{"compound": "AlB2-type ZrB2", "space_group": "P6/mmm", "system": "Nb substituting for Zr, 1 in 8", "method": "TM", "density of states within about 0.4 eV of the Fermi energy [states/eV per atom]": 0.150}
{"compound": "tetragonal Zr₄PtSi", "space_group": "P4/mcc", "method": "DFT (PBEsol)", "density of states within about 0.4 eV of the Fermi energy [states/eV per atom]": 1.004}
{"compound": "tetragonal SrPd₂GeP", "space_group": "I4mm", "method": "r²SCAN+SOC", "density of states within about 0.4 eV of the Fermi energy [states/eV per atom]": 0.450}
{"compound": "triclinic La₁₃Zn₂", "space_group": "P1̄", "system": "Cd-on-Zn substitution, 1 in 4", "method": "r2SCAN meta-GGA", "density of states within about 0.4 eV of the Fermi energy [states/eV per atom]": 1.299}